sulvanite Cu3NbS4 in P-43m
functional: vdW-DF2
formation energy from the elements: -0.69 eV atom⁻¹

rock-salt BaSe
functional: PBE+D3
formation energy from the elements: -2.11 eV atom⁻¹
experiment: formation enthalpy -89 kcal/mol (298.15 K)